Simulation summary

According to DFT-r2SCAN, triclinic Ca2PbSi3O9 in P-1, No. 2 (at 600 K) has a heat-carrier mean free path (median) of 7.7 nm, a median group velocity of heat-carrying phonons of 2.2 km/s and a median relaxation time τ of the heat carriers of 3.5 ps.
According to HSE06 + spin-orbit coupling, negative charge carriers (e⁻) in rhombohedral Bi2GeS4 in R-3m, No. 166 has a max. power factor/τ (Seebeck magnitude ≥ 100 μV/K, T = 900 K) of 10 ×10¹⁰ W/(m K² s).
At the HSE06 + spin-orbit coupling level, monoclinic barium silver scandium sulfide BaAgScS3 in P21/m, No. 11 shows a S (undoped, 900 K) of -339 uV/K.
At the r2SCAN+rVV10 and r2SCAN level, I-Cu2WS4 (remark: signs depend on the cell's orientation) shows a piezoelectric modulus d14 of -3.3 pC/N and a piezoelectric modulus d36 of 1.2 pC/N.